Calculated properties

formula & system & theory & remark & result \\
\hline
amorphous indium gallium zinc oxide with an atomic ratio of In:Ga:Zn = 1:4:1 & O atom (neighbours Ga at 1.83 Å (which has 4 O), Ga at 1.89 Å (4 O), Ga at 1.92 Å (4 O); 2.22 Å from the defect) at an O vacancy (charge +2; the missing O was bonded to 3 Ga; nearest metals Ga at 2.0 Å, Ga at 2.1 Å, Ga at 2.2 Å, Ga at 2.9 Å and Ga at 3.5 Å) & r²SCAN with half a core hole & such values missed their lab check; a learned potential made the glass; includes a lasting rearrangement of the glass & O K-edge XAS onset shift vs. the same atom in the defect-free structure -0.10 eV; O K-edge XAS centroid shift vs. the same atom in the defect-free structure -0.03 eV \\
amorphous indium gallium zinc oxide with an atomic ratio of In:Ga:Zn = 1:3:6 & O atom (of a hydroxyl; neighbours Zn at 2.02 Å (which has 4 O), Zn at 2.08 Å (4 O), In at 2.46 Å (5 O); H at 0.989 Å; 0.99 Å from the defect) at interstitial H (charge +1; as a hydroxyl; nearest metals Zn at 2.2 Å, Zn at 2.4 Å, Ga at 2.4 Å, In at 2.7 Å and Zn at 2.8 Å) & HSE06 on r²SCAN geometries & such values missed their lab check; a learned potential made the glass & ¹⁷O C_Q -3.89 MHz; quadrupole asymmetry parameter η 0.56 \\